Simulation summary

cubic K<sub>3</sub>OI (100) on cubic GaAs (110) by r²SCAN+rVV10 → work of separation 0.749 J m-2, minimum distance across the interface d<sub>min</sub> 1.77 Å, potential step due to the interface dipole -2.11 eV
Pm-3m TmAu(100) on Fm-3m Ni(100), fit 3 by r²SCAN+rVV10 → work of separation 4.20 J m-2, minimum distance across the interface d<sub>min</sub> 2.73 Å, ΔΦ (TmAu relative to Ni) -1.27 eV
tetragonal PtS (101) on monoclinic Rb<sub>2</sub>PaF<sub>7</sub> (001), coincidence cell 2 by r²SCAN+rVV10 → work of separation 0.463 J m-2, minimum distance across the interface d<sub>min</sub> 2.20 Å, potential step due to the interface dipole 2.13 eV
W (110) (Im-3m) on orthorhombic ScGe<sub>2</sub> (010) by r²SCAN+rVV10 → work of separation 4.62 J m-2, minimum distance across the interface d<sub>min</sub> 2.53 Å, ΔΦ (W relative to ScGe<sub>2</sub>) -0.225 eV